First-principles data

[GGA-PBEsol] In3Al2NP4 [Cm, no. 8]: bulk modulus B = 84 GPa
[GGA-PBEsol] Ir3Co4 [P-1, no. 2]: bulk modulus B = 296 GPa
[EAM (force field)] Ni5Cu7 [P3m1, no. 156]: bulk modulus B = 136 GPa
[PET-OMat-S+D3(BJ) (machine-learned potential)] ZrBrCl [P2_1/m, no. 11]: bulk modulus B = 36 GPa